Calculated properties

We ran G0W0@ωB97X-D3(BJ)//ωB97X-D3(BJ) on gaseous CF3SO3H (name: trifluoromethanesulfonic acid) (remark: not checked against measurements) and found that its binding energy of occupied level 18 counted down from the HOMO, degenerate levels counted once is 36.6 eV and its binding energy of occupied level 19 counted down from the HOMO, degenerate levels counted once is 39.4 eV.